Simulation summary

InGaAlP3 (P3m1) | hybrid DFT (HSE06) | calculated band gap: 2.01 eV
Au10MoCr (C2/m) | hybrid DFT (HSE06) | calculated band gap: 0.00 eV
YNbGe (P4/nmm) | DFT (r2SCAN) (remark: without LO-TO splitting) | highest Γ-point phonon frequency: 245 cm⁻¹
GaAgFr2F6 (Fm-3m), +0.75% biaxial strain in the (111) plane | DFT (PBEsol) | lowest zone-centre optic mode frequency (negative when imaginary): 56.74 cm⁻¹
AlScN2 (C2/m), +3% biaxial strain in the (100) plane | RS-DDH | calculated band gap: 1.87 eV
Hf3C2 (P-3m1) | hybrid DFT (HSE06) | volume per atom: 14.9 Å^3/atom
LiScSSe (R3m) | hybrid DFT (HSE06) | calculated lowest direct band-gap energy E_dir: 3.246 eV
Tl3NaBr4 (Cmmm) | hybrid DFT (HSE06) | calculated lowest direct band-gap energy E_dir: 2.763 eV
SnNi2Pd (P4/mmm) | DFT (PBEsol) | lowest zone-centre optic mode frequency (negative when imaginary): 119.7 cm⁻¹
TaHfSi2C4 (P3m1) | MS-PBEl | formation energy from the elements: -0.04 eV per atom
InRhLi2 (F-43m) | PBEsol+DMFT | largest local d moment surviving at long times in the paramagnet: 0.043 μ_B | max. d-shell μ_inst: 1.077 μ_B | quasiparticle mass renormalization: 1.069
RuAl (P2/m) | N12 | mean density of states in a window of roughly ±0.2 eV centred on EF: 0.543 states/eV per atom
V4Ta5Hf3 (I4mm) | hybrid DFT (HSE06) | calculated band gap: 0.00 eV
Zr3Si4C7 (R3m) | DFT (PBEsol) | lowest zone-centre optic mode frequency (negative when imaginary): -49.59 cm⁻¹
Ni3SrSi2 (P6/mmm) | DFT (PBEsol) | volume per atom: 14.5 Å^3/atom
WHfCS (P-6m2) | PBEsol+SOC | mean density of states in a window of roughly ±0.2 eV centred on EF: 0.406 states/eV per atom
LiRbTeCl6 (P312) | HISS | volume per atom: 31.2 Å^3/atom
AlIn2Ir3 (P4/mmm) | DFT (r2SCAN) | volume per atom: 15.7 Å^3/atom
SnGe (P-6m2) | DFT (PBEsol) | volume per atom: 28.6 Å^3/atom
Ti3Se (R-3c) | DFT (LDA) | lowest zone-centre optic mode frequency (negative when imaginary): -51.45 cm⁻¹
SnIn2ZnO6 (R3), -1.2% uniaxial strain along [0001] | DFT (r2SCAN) | E_strained − E_unstrained: 0.933 meV atom⁻¹ | uniaxial stress (+ tensile, − compressive): -2.066 GPa
V2NbC (Cmcm) | DFT (PBEsol) | mean density of states in a window of roughly ±0.2 eV centred on EF: 0.516 states/eV per atom | Hill shear modulus: 153.1 GPa | isotropic Young's modulus in the Voigt–Reuss–Hill (VRH) scheme: 384.4 GPa | VRH Poisson's ratio: 0.255 | polycrystalline P-wave velocity: 7.931 km s⁻¹ | polycrystalline transverse sound velocity: 4.547 km s⁻¹
Mo5Ti2Nb (I4/mmm) | hybrid DFT (HSE06) | mean density of states in a window of roughly ±0.2 eV centred on EF: 0.957 states/eV per atom
AlB2-type magnesium diboride (P6/mmm), -3% uniaxial strain along [11-20] | DFT (LDA) (remark: doubtful) | E_strained − E_unstrained: 11.08 meV atom⁻¹